ordered Mg0.25Cd0.5Hg0.25Te [No. 111] / HISS / lowest optical phonon at the zone centre (negative if imaginary): 31.12 cm⁻¹
HfZr2O [No. 65] / PBEsol / density of states within about 0.2 eV of the Fermi level: 0.423 states/eV per atom / mean Fermi velocity: 4.365 10⁵ m/s / shear modulus (Hill average): 78.96 GPa / Young's modulus (Hill average): 199.5 GPa / Drude plasma energy (mean over directions): 3.923 eV / resistivity times mean free path, ρλ (mean over directions): 16.82 10⁻¹⁶ Ω m²
CdHg5Te6 [No. 156], +1.6% uniaxial strain along [0001], other dimensions held / r2SCAN / theoretical band gap: 0.00 eV
ReMoS3Te [No. 156] / optPBE-vdW (remark: without LO-TO splitting) / highest zone-center phonon frequency: 437 cm⁻¹
NbVO5 [No. 129], at 3 GPa / PBEsol+U / volume: 13.0 Å³ per atom
SrPd2P4 [No. 139] / PBEsol / volume: 19.0 Å³ per atom
Mg6CuAg [No. 139] / PET-OMat-S (machine-learned potential) / elastic constant C44: 40.81 GPa / Poisson's ratio (Hill average): 0.280 / longitudinal speed of sound in a polycrystal: 4.702 km/s / transverse speed of sound in a polycrystal: 2.599 km/s / elastic Debye temperature: 318.8 K
Pb7Se6Te [R3m] / r2SCAN / formation energy: -0.47 eV per atom
MgC2 [No. 136], +0.8% biaxial strain in the (110) plane / PBEsol / theoretical smallest direct gap: 2.783 eV
Sn2CSi5 [No. 111] / r2SCAN (remark: without LO-TO splitting) / highest zone-center phonon frequency: 540 cm⁻¹
Ti2V3Mn [No. 166] / PET-OMat-S (machine-learned potential) / lowest optical phonon at the zone centre (negative if imaginary): 143.3 cm⁻¹
CoNi3Te4O4 [No. 107] / PBEsol+DMFT / theoretical band gap: 0.00 eV